First-principles data

formula, symmetry, system, method, result
Au4BiSb, F-43m, Sb-121 Mossbauer data, r2SCAN, "δIS (Sb, rel. to InSb) -5.68 mm/s; signed quadrupole coupling constant (QCC) of Sb 0.00 mm/s"
ClFr3H2, P-3m1, -, r2SCAN+rVV10 shifted to the HSE06 gap, photon energy at which the direct absorption coefficient reaches 1 μm⁻¹ 3.51 eV; calculated onset–gap separation (E_onset − E_gap) 0.20 eV; photon energy at which the direct absorption coefficient reaches 10 μm⁻¹ 3.85 eV; direct absorption coefficient at 589 nm 0.00 per μm; ideal PCE at 0.5 μm absorber thickness (direct transitions only) 1.2 %